Calculations on HfSn3S7Se (R3m, #160) with HSE06 yield a computed band gap of 1.54 eV.
With HISS, we obtain for CsFeI3 (P63/mmc) (spins alternating (0001) planes) a computed band gap of 4.04 eV.
Calculations on tungsten ruthenium cobalt silicide (WRu3CoSi5) (P4mm, #99) (ε_biax = -2.4% in the (001) plane) with LDA yield a computed band gap of 0.00 eV.
With mBEEF, we obtain for the Cu-Hg compound Cu5Hg (Cmmm, #65) a computed band gap of 0.00 eV.
With HSE12s, we obtain for molybdenum cobalt boride (MoCo3B2) (P6/mmm, #191) a computed band gap of 0.00 eV.
Calculations on ZrNi4Sb (F-43m) (-1.2% biaxial strain in the (001) plane) with PBEsol yield a computed band gap of 0.00 eV.
With HSE06, we obtain for beryllium copper lead selenide (BeCu2PbSe4) (Fmm2, #42) a computed band gap of 0.00 eV.
Measurements on VO2 (monoclinic) find a band gap of 0.6 eV (semiconducting phase, approximate value). With OFR2, we obtain for rutile VO2 (P42/mnm, #136) a computed band gap of 0.00 eV.